Simulation summary

According to r2SCAN+rVV10, the reaction [C2H4S2]H* + Ru(EtCp)2 → [C2H4S2]Ru(EtCp)* + EtCpH (Ru(EtCp)2 = bis(ethylcyclopentadienyl)ruthenium) at a full inhibitor layer of 1,2-ethanedithiol (bound by ethanedithiol → C2H5S2* + ½ H2; 3.2 per nm²) on pristine Ru(0001) (1.57 nm² periodic slab model) (remark: not checked against measurements) has a transition-state energy (relative to the separated reactants) of 1.41 eV, an activation barrier (from the adsorbed state) of 2.21 eV and a reaction energy (from the separated reactants to the adsorbed products) of 0.66 eV.
At the r2SCAN ΔSCF on r2SCAN+rVV10 geometries level, a Ge atom (bonded to 4 F, and to Cu of the surface) of intact adsorbed GeF4 on bare Cu(111) surface (surface concentration Γ = 1.14 nm⁻²) (remark: not checked against measurements; a 3p hole stands in for the 3d one; at best metastable, as a reacted form is lower) shows a core-level Ge 3d5/2 binding-energy shift (relative to Ge bonded to 4 F in gaseous GeF4, after adding the adsorbate-free surface's work function) of -6.17 eV, an initial-state part of the Ge 3d5/2 shift (relative to Ge bonded to 4 F in gaseous GeF4, after adding the adsorbate-free surface's work function) of -2.47 eV and a final-state (screening) part of the Ge 3d5/2 shift (relative to Ge bonded to 4 F in gaseous GeF4, after adding the adsorbate-free surface's work function) of -3.70 eV.